r²SCAN on HSE06 geometries predicts that the silicon-scandium pair (Si_Al–Sc_Al) in AlN (aluminium nitride) (charge 0, spin 1/2, about C1 symmetry, nucleus: Sc with 4 N at 2.05 to 2.13 Å, part of the defect and with the most spin) (remark: not checked against measurements) has a ⁴⁵Sc quadrupolar coupling constant C_Q of -20.1 MHz. LAK on r²SCAN geometries gives a Zn atom (bonded to 5 O at 2.05 to 2.35 Å) in amorphous oxide with a metal composition of In:Ga:Zn = 5:1:6 (quenched structure 7, no defects) (remark: such values missed their lab check; a learned potential made the glass) a ⁶⁷Zn quadrupole coupling constant (C_Q) of -7.0 MHz. r²SCAN ΔSCF gives an In atom (with a share of the trapped electrons; neighbours O at 2.06, 2.15 and 2.33 Å; nearest metal Zn at 2.61 Å; 5.18 Å from the defect) at interstitial H (charge -1; as a hydroxyl; nearest metals Zn at 2.3 Å, Zn at 2.3 Å, Zn at 2.5 Å, Zn at 2.5 Å and In at 2.6 Å) in non-crystalline In-Zn oxide of metal composition In:Zn = 1:5 (remark: not checked against measurements; a learned potential made the glass; it may ionize in a larger cell; metals trap two of the electrons, and in HSE06 such forms are almost never as stable as charge +1; without the cell's charged background, about 0.2 eV higher per unit of positive charge) a XPS chemical shift ΔE_b of the In 3d level relative to its mean in the defect-free film of -0.59 eV. PBEsol on HSE06 geometries predicts that substitutional platinum (Pt_C) in cubic diamond (carbon) (charge +1, spin 1/2, about C3v symmetry, nucleus: Pt with 7 C at 1.86 to 2.52 Å, part of the defect, 1.86 Å from the atom with the most spin) (remark: transition-metal guests' couplings missed their lab check; much of the isotropic part may be the PAW potential's error; the orbital term is left out, and may be large) has an A_iso(¹⁹⁵Pt) of 170 MHz. r2SCAN predicts that a Ga atom (bonded to 4 O; 3.23 Å from the defect) at interstitial H (charge -1; as a hydroxyl; nearest metals Zn at 2.3 Å, Zn at 2.4 Å, In at 3.0 Å, Ga at 3.0 Å and In at 3.0 Å) in a-InGaZnO4 obtained at a quenching rate of 270 K ps⁻¹ (remark: such values missed their lab check; a learned potential made the glass; metals trap two of the electrons, and in HSE06 such forms are almost never as stable as charge +1) has a C_Q (e²qQ/h) of ⁷¹Ga of -20.0 MHz and a η (EFG) of 0.53. r²SCAN+rVV10//rev-vdW-DF2 predicts that the reaction SiFN(CH3)2* → N(CH3)2* + SiF* on Mo/Si-terminated tetragonal MoSi2(110) (remark: the same calculation in rev-vdW-DF2 missed its lab check) has an activation energy from the adsorbed reactant of 0.99 eV. r²SCAN+rVV10 predicts that the band of the rock of SiH3 bonded to O (2 modes per cell) at the reacting site after the step O-H* + SiH3(NiPr2) → O-SiH3* + HNiPr2 on SiO2 (amorphous, surface OH: 4.1 nm⁻²) (cell area 1.5 nm²) (remark: one small patch, and a learned potential made the glass; the product may have lower forms; less sure, as it couples to atoms that were held) has a contribution of the assigned motion to the band of 44 %. r²SCAN with half a core hole gives an O atom (of a hydroxyl; neighbours Ga at 1.97 Å (which has 5 O), Ga at 1.99 Å (5 O), Zn at 2.37 Å (5 O); H at 0.990 Å; 0.99 Å from the defect) at interstitial H (charge +1; as a hydroxyl; nearest metals Ga at 2.3 Å, Ga at 2.5 Å, Ga at 2.5 Å, In at 2.6 Å and Zn at 3.0 Å) in amorphous oxide with a metal composition of In:Ga:Zn = 2:2:1 (smeared by 1 eV, energy axis anchored to the peak position measured for ZnO) (remark: not checked against measurements; a learned potential made the glass) an oxygen K-edge photoabsorption cross section at peak 1 of 4 of 0.93 Mb, a peak absorption cross section at the oxygen K edge (2nd peak out of 4) of 1.30 Mb, an absolute height of the 3rd of 4 oxygen K-edge absorption peaks of 0.99 Mb and an O K-edge NEXAFS peak height (absolute cross section, 4th of 4 peaks) of 0.55 Mb. r²SCAN on PBEsol geometries gives Ru72Mo18N10 in amorphous form (rapidly cooled from the liquid state) (remark: a learned potential made the glass) a rough relative contribution of ruthenium to the PDOS at the Fermi level of 83 %, a rough relative contribution of molybdenum to the PDOS at the Fermi level of 15 % and a rough relative contribution of nitrogen to the PDOS at the Fermi level of 1 %. ωB97M-V/SMD//B3LYP-D4 predicts that the aqueous-phase Si–N bond cleavage of Si(OSiH3)(NH2)2–NHSiH3 (silicon oxynitride cluster) by HF alongside H3PO4 (3 more waters included explicitly, 1 mol dm⁻³ etchant with its components already associated, proceeds associatively) (remark: this method missed its lab check; probably overstates the barrier, as another protonated group would leave first; another of the molecules may react from a side branch more easily; ωB97M-V's Si-N barriers are far below those from measured etch rates) has a gas-phase electronic contribution to the activation free energy at 25 °C of 116.0 kJ mol⁻¹, a solvation part of ΔG_act (continuum model, T = 25 °C) of -20.0 kJ mol⁻¹, a ZPE contribution to ΔG‡ at 25 °C of -9.0 kJ mol⁻¹, a ΔH_therm contribution to ΔG‡(25 °C) of 2.5 kJ mol⁻¹ and a contribution of the entropy of activation to ΔG‡ at 25 °C (−TΔS‡) of -8.3 kJ mol⁻¹. HSE06 predicts that an antimony dopant on a selenium site (Sb_Se) in rhombohedral bismuth triselenide (at the 6c position, 3 × Bi at ⟨d⟩ = 2.85 Å, Δμ = 0 for every species exchanged, relative to its elemental phase) (remark: not checked against measurements) has a formation energy ΔE_f with the Fermi level at the center of the bandgap of 1.34 eV, a lowest-formation-energy charge state at midgap of -1 e and a formation energy in the -1 charge state with the Fermi level at the valence band maximum of 1.76 eV. PBEsol gives monoclinic (P21/c) ZrO2 with V on 6.25% of the cation sites and N on 3.12% of the anion sites (stress-free, one quasi-random Zr30V2O62N2 cell) (remark: not checked against measurements) an energy relative to the polar o-phase (Pca2_1) of -55.2 meV per formula unit.